Calculated properties

When aqueous Al-Sb scission with H3PO4 as the etching species (AlCl2(H2O)-SbH2 cluster for AlSb) (3 further explicit waters, etchant at 1 mol/L, a path on which the metal first binds the new group) is calculated with r2SCAN-D4/SMD//B3LYP-D4 (remark: this method missed its lab check; the metal has fewer neighbors than in many solids, so may react far more easily than its film; the metal may hold too few waters; ωB97M-V's barriers on metals are below measured ones), the effective activation Gibbs energy at 25 °C (maximum rise above the lowest preceding minimum, reactants included) is 34.8 kJ mol⁻¹ and the log₁₀(k_TST/s⁻¹) per bond (25 °C, [etchant] = 1 M) is 6.7.
When aqueous Hf-O scission with H3PO4 as the etching species (Hf(OH)3-OHf(OH)3 cluster for HfO2) (no further explicit waters, etchant at 1 mol/L, a path on which the metal first binds the new group) is calculated with LC-ωPBE-D3(BJ)/SMD//B3LYP-D4 (remark: this method missed its lab check; the metal has fewer neighbors than in many solids, so may react far more easily than its film; the metal may hold too few waters; ωB97M-V's barriers on metals are below measured ones; forms with a further bridge, which can be much lower, were left out), the ΔG‡(25 °C, largest rise from reactants or any earlier minimum, incl. off-path) is 63.4 kJ mol⁻¹ and the log₁₀(k_TST/s⁻¹) per bond (25 °C, [etchant] = 1 M) is 1.7.
We ran ωB97M-V/SMD//B3LYP-D4 on the aqueous cleavage of the Si-O bond of Si(CH3)2-O in the ring Si(CH3)2O(SiH2O)3 (a cluster model of a low-k organosilicate) by HF2⁻ (3 further explicit waters, etchant at 1 mol/L, associative path) (remark: this method missed its lab check) and found that its effective activation Gibbs energy at 25 °C (maximum rise above the lowest preceding minimum, reactants included) is 71.2 kJ mol⁻¹, its log₁₀(k_TST/s⁻¹) per bond (25 °C, [etchant] = 1 M) is 0.3 and its Eyring log(k2/M⁻¹ s⁻¹) per bond at 25 °C and infinite dilution is 0.3.
When the aqueous cleavage of the In-O bond of In(OH)2(H2O)-OSn(OH)3 (a cluster model of an oxide of In, Ga, Zn or Sn, such as IGZO or ITO) by OH⁻ (3 further explicit waters, etchant at 1 mol/L, hydrolysis) is calculated with ωB97M-V/C-PCM//B3LYP-D4 (remark: this method missed its lab check; the metal has fewer neighbors than in many solids, so may react far more easily than its film; the metal may hold too few waters; ωB97M-V's barriers on metals are below measured ones; forms with a further bridge, which can be much lower, were left out), the effective activation Gibbs energy at 25 °C (maximum rise above the lowest preceding minimum, reactants included) is 35.6 kJ mol⁻¹ and the log₁₀(k_TST/s⁻¹) per bond (25 °C, [etchant] = 1 M) is 6.6.
We ran LC-ωPBE-D3(BJ)/SMD//B3LYP-D4 on the aqueous cleavage of the Si-N bond of Si(NH2)2(OH)-NHSiH3 (a cluster model of silicon nitride) by acid hydrolysis with H3O⁺ (4 further explicit waters, etchant at 1 mol/L, an alternative to the lowest path found, associative path) (remark: this method missed its lab check; ωB97M-V's Si-N barriers are far below those from measured etch rates) and found that its effective activation Gibbs energy at 25 °C (maximum rise above the lowest preceding minimum, reactants included) is 67.2 kJ mol⁻¹.
When aqueous Ta-O scission with NH3 as the etching species (TaO(OH)2-OTaO(OH)2 cluster for Ta2O5) (3 further explicit waters, etchant at 1 mol/L, a path on which the metal first binds the new group) is calculated with LC-ωPBE-D3(BJ)/SMD//B3LYP-D4 (remark: this method missed its lab check; the metal has fewer neighbors than in many solids, so may react far more easily than its film; the metal may hold too few waters; ωB97M-V's barriers on metals are below measured ones; forms with a further bridge, which can be much lower, were left out), the ΔG‡(25 °C, largest rise from reactants or any earlier minimum, incl. off-path) is 68.9 kJ mol⁻¹ and the log₁₀(k_TST/s⁻¹) per bond (25 °C, [etchant] = 1 M) is 0.7.
When the oxidation of Si(OH)-H at its Si-H bond, on an edge of an H-capped ten-atom cage cluster of silicon mimicking the (100) face, by H2O2 with HF in aqueous solution (3 further explicit waters, etchant at 1 mol/L, its parts already together, an alternative to the lowest path found, one-step oxidation) is calculated with PBE0-D3(BJ)/SMD//B3LYP-D4 (remark: this method missed its lab check), the effective activation Gibbs energy at 25 °C (maximum rise above the lowest preceding minimum, reactants included) is 107.4 kJ mol⁻¹.
When the aqueous oxidation of the Si-Si bond of Si(OH)3-SiH2BH3⁻ (a cluster model of boron-doped silicon) by H2O2 (3 further explicit waters, etchant at 1 mol/L, an alternative to the lowest path found, multistep oxidation) is calculated with ωB97M-V/SMD//B3LYP-D4 (remark: this method missed its lab check), the effective activation Gibbs energy at 25 °C (maximum rise above the lowest preceding minimum, reactants included) is 125.2 kJ mol⁻¹.
We ran ωB97M-V/SMD//B3LYP-D4 on the H3PO4-aided aqueous reaction of water with the SiGe model cluster GeH3-SiH3 that breaks the Ge–Si bond (3 further explicit waters, etchant at 1 mol/L, direct path with no adduct) (remark: this method missed its lab check; ωB97M-V's barriers for Ge and SiGe are far above those from measured etch rates) and found that its effective activation Gibbs energy at 25 °C (maximum rise above the lowest preceding minimum, reactants included) is 194.0 kJ mol⁻¹, its log₁₀(k_TST/s⁻¹) per bond (25 °C, [etchant] = 1 M) is -21.2 and its Eyring log(k2/M⁻¹ s⁻¹) per bond at 25 °C and infinite dilution is -21.2.
When the breaking of the Sc-O bond by aqueous F⁻ in scandium silicate modeled as the cluster Sc(OH)2(H2O)-OSi(OH)3 (3 further explicit waters, etchant at 1 mol/L, an alternative to the lowest path found, a path on which the metal first binds the new group) is calculated with LC-ωPBE-D3(BJ)/SMD//B3LYP-D4 (remark: this method missed its lab check; the metal has fewer neighbors than in many solids, so may react far more easily than its film; the metal may hold too few waters; ωB97M-V's barriers on metals are below measured ones; forms with a further bridge, which can be much lower, were left out), the effective activation Gibbs energy at 25 °C (maximum rise above the lowest preceding minimum, reactants included) is 49.4 kJ mol⁻¹.
When Si-Si bond cleavage in Si(OH)3-SiH2PH2 by OH⁻ in aqueous solution (P-doped Si cluster model) (3 further explicit waters, etchant at 1 mol/L, associative path) is calculated with r2SCAN-D4/SMD//B3LYP-D4 (remark: this method missed its lab check), the effective activation Gibbs energy at 25 °C (maximum rise above the lowest preceding minimum, reactants included) is 55.6 kJ mol⁻¹ and the log₁₀(k_TST/s⁻¹) per bond (25 °C, [etchant] = 1 M) is 3.1.
We ran ωB97M-V/C-PCM//B3LYP-D4 on the aqueous cleavage of the Ge-O bond of Ge(OH)3-OSiH3 (a cluster model of SiGe's oxide) by HF (no further explicit waters, etchant at 1 mol/L, an alternative to the lowest path found, associative path) (remark: this method missed its lab check) and found that its effective activation Gibbs energy at 25 °C (maximum rise above the lowest preceding minimum, reactants included) is 84.3 kJ mol⁻¹.
When the Ge wet-etch step modeled by Ge-Ge cleavage of the Ge(GeH3)(OH)2-GeH3 cluster with HF in water (2 further explicit waters, etchant at 1 mol/L, direct path with no adduct) is calculated with LC-ωPBE-D3(BJ)/SMD//B3LYP-D4 (remark: this method missed its lab check; ωB97M-V's barriers for Ge and SiGe are far above those from measured etch rates), the effective activation Gibbs energy at 25 °C (maximum rise above the lowest preceding minimum, reactants included) is 157.1 kJ mol⁻¹ and the log₁₀(k_TST/s⁻¹) per bond (25 °C, [etchant] = 1 M) is -14.7.
We ran r2SCAN-D4/SMD//B3LYP-D4 on the oxidation of the Si-Si bond in the SiGe cluster model SiF3-Si(SiH3)(GeH3)2 by aqueous H2O2 (3 further explicit waters, etchant at 1 mol/L, multistep oxidation) (remark: this method missed its lab check) and found that its effective activation Gibbs energy at 25 °C (maximum rise above the lowest preceding minimum, reactants included) is 30.0 kJ mol⁻¹ and its log₁₀(k_TST/s⁻¹) per bond (25 °C, [etchant] = 1 M) is 7.5.
We ran ωB97M-V/SMD//B3LYP-D4 on the aqueous cleavage of the Si-O bond of Si(CH2CH2CF3)(OH)2-OSiH3 (a cluster model of a low-k film or a silane's monolayer) by HF (3 further explicit waters, etchant at 1 mol/L, associative path) (remark: this method missed its lab check) and found that its effective activation Gibbs energy at 25 °C (maximum rise above the lowest preceding minimum, reactants included) is 62.0 kJ mol⁻¹, its log₁₀(k_TST/s⁻¹) per bond (25 °C, [etchant] = 1 M) is 1.9 and its Eyring log(k2/M⁻¹ s⁻¹) per bond at 25 °C and infinite dilution is 1.9.
When the aqueous cleavage of the Si-O bond of Si(OH)3-OH by water (helped by ethylenediamine) (3 further explicit waters, etchant at 1 mol/L, an alternative to the lowest path found, associative path) is calculated with PBE0-D3(BJ)/SMD//B3LYP-D4 (remark: this method missed its lab check), the effective activation Gibbs energy at 25 °C (maximum rise above the lowest preceding minimum, reactants included) is 60.2 kJ mol⁻¹.
We ran ωB97M-V/SMD//B3LYP-D4 on aqueous Si-O scission with HF as the etching species (Si(OH)2F-OSiH3 cluster for SiO2) (6 further explicit waters, etchant at 1 mol/L, associative path) (remark: this method missed its lab check) and found that its effective activation Gibbs energy at 25 °C (maximum rise above the lowest preceding minimum, reactants included) is 33.9 kJ mol⁻¹, its log₁₀(k_TST/s⁻¹) per bond (25 °C, [etchant] = 1 M) is 6.9 and its Eyring log(k2/M⁻¹ s⁻¹) per bond at 25 °C and infinite dilution is 6.9.
When the cleavage of the Si-N bond in Si(NH2)2(OH)-NHSiH3 (a Si3N4 model cluster) by aqueous F⁻ (6 further explicit waters, etchant at 1 mol/L, associative path) is calculated with ωB97M-V/SMD//B3LYP-D4 (remark: this method missed its lab check; ωB97M-V's Si-N barriers are far below those from measured etch rates), the effective activation Gibbs energy at 25 °C (maximum rise above the lowest preceding minimum, reactants included) is 51.7 kJ mol⁻¹, the log₁₀(k_TST/s⁻¹) per bond (25 °C, [etchant] = 1 M) is 3.7 and the Eyring log(k2/M⁻¹ s⁻¹) per bond at 25 °C and infinite dilution is 3.7.
We ran LC-ωPBE-D3(BJ)/SMD//B3LYP-D4 on Ge-O bond breaking by HF(aq) plus H3O⁺(aq) in GeO2 modeled as a Ge(OGeH3)2(OH)-OGeH3 cluster (3 further explicit waters, etchant at 1 mol/L, its parts already together, associative path) (remark: this method missed its lab check) and found that its effective activation Gibbs energy at 25 °C (maximum rise above the lowest preceding minimum, reactants included) is 38.3 kJ mol⁻¹ and its log10 of the Eyring rate constant per bond (s⁻¹) at 25 °C and 1 M preassociated etchant is 6.1.
When Ge–Ge bond scission in the Ge model cluster GeH2(GeH3)–GeH3 by F⁻(aq) (2 further explicit waters, etchant at 1 mol/L, an alternative to the lowest path found, direct path with no adduct) is calculated with LC-ωPBE-D3(BJ)/SMD//B3LYP-D4 (remark: this method missed its lab check; rough, as a constrained structure stands in for a saddle; ωB97M-V's barriers for Ge and SiGe are far above those from measured etch rates), the effective activation Gibbs energy at 25 °C (maximum rise above the lowest preceding minimum, reactants included) is 157.5 kJ mol⁻¹.
When hydrolysis of the Ge–O bond in the GeO2 cluster model Ge(OH)3-OGe(OH)3 by H2O in aqueous solution (6 further explicit waters, in pure water, associative path) is calculated with r2SCAN-D4/SMD//B3LYP-D4 (remark: this method missed its lab check), the effective activation Gibbs energy at 25 °C (maximum rise above the lowest preceding minimum, reactants included) is 30.1 kJ mol⁻¹ and the per-bond log10 TST rate (rate in s⁻¹) in water alone at T = 25 °C is 7.5.
We ran ωB97M-V/C-PCM//B3LYP-D4 on Si–N bond scission by aqueous HF/CH3COOH in the SiN_x model cluster Si(NH2)2(OH)-NHSiH3 (3 further explicit waters, etchant at 1 mol/L, its parts already together, associative path) (remark: this method missed its lab check; probably overstates the barrier, as another protonated group would leave first; ωB97M-V's Si-N barriers are far below those from measured etch rates) and found that its effective activation Gibbs energy at 25 °C (maximum rise above the lowest preceding minimum, reactants included) is 35.3 kJ mol⁻¹ and its log10 of the Eyring rate constant per bond (s⁻¹) at 25 °C and 1 M preassociated etchant is 6.6.
We ran ωB97M-V/SMD//B3LYP-D4 on the aqueous cleavage of the Si-N bond of Si(OH)3-NHSi(OH)3 (a cluster model of silicon nitride) by H3PO4 with H3O⁺ (3 further explicit waters, etchant at 1 mol/L, its parts already together, associative path) (remark: this method missed its lab check; ωB97M-V's Si-N barriers are far below those from measured etch rates) and found that its effective activation Gibbs energy at 25 °C (maximum rise above the lowest preceding minimum, reactants included) is 52.0 kJ mol⁻¹ and its log10 of the Eyring rate constant per bond (s⁻¹) at 25 °C and 1 M preassociated etchant is 3.7.
We ran r2SCAN-D4/SMD//B3LYP-D4 on hydrolysis of the Si–Ge bond in the SiGe cluster model SiH2(GeH3)-GeH3 by H2O in aqueous solution (2 further explicit waters, in pure water, direct path with no adduct) (remark: this method missed its lab check; rough, as its top isn't a saddle; ωB97M-V's barriers for Ge and SiGe are far above those from measured etch rates) and found that its effective activation Gibbs energy at 25 °C (maximum rise above the lowest preceding minimum, reactants included) is 125.9 kJ mol⁻¹ and its per-bond log10 TST rate (rate in s⁻¹) in water alone at T = 25 °C is -9.3.
When Si-P bond breaking in the cluster Si(OH)3-PH2, modelling phosphorus-doped silicon, by HF2⁻ in aqueous solution (3 further explicit waters, etchant at 1 mol/L, associative path) is calculated with LC-ωPBE-D3(BJ)/SMD//B3LYP-D4 (remark: this method missed its lab check), the effective activation Gibbs energy at 25 °C (maximum rise above the lowest preceding minimum, reactants included) is 55.0 kJ mol⁻¹ and the log₁₀(k_TST/s⁻¹) per bond (25 °C, [etchant] = 1 M) is 3.2.
When aqueous Si-O scission with H3PO4 as the etching species (Si(OSiH3)F2-OSiH3 cluster for SiO2) (6 further explicit waters, etchant at 1 mol/L, associative path) is calculated with ωB97M-V/C-PCM//B3LYP-D4 (remark: this method missed its lab check), the effective activation Gibbs energy at 25 °C (maximum rise above the lowest preceding minimum, reactants included) is 95.6 kJ mol⁻¹ and the log₁₀(k_TST/s⁻¹) per bond (25 °C, [etchant] = 1 M) is -3.9.
We ran PBE0-D3(BJ)/SMD//B3LYP-D4 on the aqueous cleavage of the Si-O bond of SiF3-OAl(OH)2(H2O) (a cluster model of a silicate of Al) by HF2⁻ (3 further explicit waters, etchant at 1 mol/L, an alternative to the lowest path found, associative path) (remark: this method missed its lab check; the metal has fewer neighbors than in many solids, so may react far more easily than its film; the metal may hold too few waters; forms with a further bridge, which can be much lower, were left out) and found that its effective activation Gibbs energy at 25 °C (maximum rise above the lowest preceding minimum, reactants included) is 46.2 kJ mol⁻¹.
When the aqueous cleavage of the Si-H bond of SiH(SiH3)(OH)-H (a cluster model of silicon) by HF (3 further explicit waters, etchant at 1 mol/L, associative path) is calculated with PBE0-D3(BJ)/SMD//B3LYP-D4 (remark: this method missed its lab check), the effective activation Gibbs energy at 25 °C (maximum rise above the lowest preceding minimum, reactants included) is 56.2 kJ mol⁻¹ and the log₁₀(k_TST/s⁻¹) per bond (25 °C, [etchant] = 1 M) is 2.9.
When the aqueous oxidation of the Ge-Ge bond of Ge(GeH3)(OH)F-GeH3 (a cluster model of germanium) by HO2⁻ (3 further explicit waters, etchant at 1 mol/L, multistep oxidation) is calculated with ωB97M-V/SMD//B3LYP-D4 (remark: this method missed its lab check; probably too high, as this functional overestimates saddles with a long O-O bond; ωB97M-V's barriers for Ge and SiGe are far above those from measured etch rates), the effective activation Gibbs energy at 25 °C (maximum rise above the lowest preceding minimum, reactants included) is 75.3 kJ mol⁻¹, the log₁₀(k_TST/s⁻¹) per bond (25 °C, [etchant] = 1 M) is -0.4 and the Eyring log(k2/M⁻¹ s⁻¹) per bond at 25 °C and infinite dilution is 2.1.
When the aqueous oxidation of the Si-H bond of Si(OH)3-H by peracetic acid with HF (3 further explicit waters, etchant at 1 mol/L, its parts already together, an alternative to the lowest path found, multistep oxidation) is calculated with ωB97M-V/SMD//B3LYP-D4 (remark: this method missed its lab check), the effective activation Gibbs energy at 25 °C (maximum rise above the lowest preceding minimum, reactants included) is 105.0 kJ mol⁻¹.
We ran PBE0-D3(BJ)/SMD//B3LYP-D4 on Si-Si bond oxidation in an aqueous medium with ClO⁻ as the oxidant (silicon represented by a SiH(SiH3)(OH)-SiH3 cluster) (3 further explicit waters, etchant at 1 mol/L, a second alternative to the lowest path found, multistep oxidation) (remark: this method missed its lab check; only the oxidant's O transfer was searched, and its Cl transfer may be much faster) and found that its effective activation Gibbs energy at 25 °C (maximum rise above the lowest preceding minimum, reactants included) is 41.0 kJ mol⁻¹.
We ran PBE0-D3(BJ)/SMD//B3LYP-D4 on OH⁻-mediated Si–N bond breaking in the Si(NH2)2F-NHSiH3 cluster model of silicon nitride in water (6 further explicit waters, etchant at 1 mol/L, associative path) (remark: this method missed its lab check; ωB97M-V's Si-N barriers are far below those from measured etch rates) and found that its effective activation Gibbs energy at 25 °C (maximum rise above the lowest preceding minimum, reactants included) is 47.3 kJ mol⁻¹ and its log₁₀(k_TST/s⁻¹) per bond (25 °C, [etchant] = 1 M) is 4.5.